OsSi2P4 (P1), (11-1)-oriented surface by r2SCAN (remark: may be polar) -> γ_surf 1.44 J/m²
Mg6Sb2Te3 (Imm2), (110)-oriented surface by r2SCAN+rVV10 -> γ_surf 0.55 J/m²